Simulation summary

WC predicts that cubic LaAlO3 (space group No. 221) (+3.38% shear, axes [001] and [110]) (remark: doubtful) has a directionally averaged hole effective mass (harmonic mean) of 0.928 m₀. PW91 gives InGaAl2P4 (space group P3m1) (+3% biaxial strain in the (0001) plane) a V/N of 23.3 A^3/atom. PBE gives Mo1 N1 Ta1 (space group No. 129) (under uniaxial strain of +1.6% in the [100] direction, other dimensions fixed) a calculated VBM–CBM gap of 0.00 eV. PBE gives Re1 Ta1 (space group No. 65) a V/N of 16.3 A^3/atom.